DFT results

zinc oxide (ZnO), N-Na pair (N_O–Na_Zn), charge -1, spin 1/2, about C3v symmetry, nucleus: Zn with 4 O at 1.97 to 2.00 Å, 2.89 Å from the atom with the most spin by HSE -> ⁶⁷Zn quadrupolar coupling constant C_Q 6.11 MHz, EFG asymmetry (V_xx − V_yy)/V_zz 0.00, spin-up minus spin-down electron count in the atom's Voronoi cell 0.004 electrons, s contribution to the site's PAW-sphere spin magnetisation -0.001 electrons, atomic p spin population ρ_p (PAW sphere) -0.002 electrons, d-projected spin magnetization within the atom's PAW sphere 0.003 electrons
aluminum nitride (AlN), Mg-Zn pair (Mg_Al–Zn_Al), charge +1, spin 3/2, about C1 symmetry, nucleus: Zn with 4 N at 1.92 to 2.07 Å, part of the defect, 4.92 Å from the atom with the most spin by DD-PBE0 on HSE06 geometries (remark: the ground state is unsure) -> ⁶⁷Zn quadrupolar coupling constant C_Q -36.5 MHz, spin-up minus spin-down electron count in the atom's Voronoi cell 0.102 electrons
zinc-blende GaAs (space group F-43m), Si on As's site next to Zn on Ga's site, charge -1, spin 1/2, about C3v symmetry, nucleus: Zn with 3 As at 2.43 Å and 1 Si at 2.55 Å, part of the defect, 2.55 Å from the atom with the most spin by r2SCAN on HSE06 geometries -> ⁶⁷Zn quadrupolar coupling constant C_Q 16.1 MHz, spin-up minus spin-down electron count in the atom's Voronoi cell 0.128 electrons
gallium nitride (GaN), Mn-Zn pair (Mn_Ga–Zn_Ga), charge 0, spin 3/2, about Cs symmetry, nucleus: Zn with 4 N at 2.00 to 2.13 Å, part of the defect, 3.2 Å from the atom with the most spin by HSE -> ⁶⁷Zn quadrupolar coupling constant C_Q 22.0 MHz, EFG asymmetry (V_xx − V_yy)/V_zz 0.17, spin-up minus spin-down electron count in the atom's Voronoi cell 0.002 electrons, s contribution to the site's PAW-sphere spin magnetisation 0.003 electrons, atomic p spin population ρ_p (PAW sphere) 0.001 electrons, d-projected spin magnetization within the atom's PAW sphere -0.003 electrons